{"compound": "elementary step *Al(CH3CH(CH2)CH3)3Cl → *Al(CH3CH(CH2)CH3)3 + *Cl over the Al-terminated Al3Ta (110) facet", "method": "optB88-vdW//rev-vdW-DF2", "remark": "this method puts whole depositions too far uphill", "reaction energy (each species adsorbed separately) [eV]": 0.28}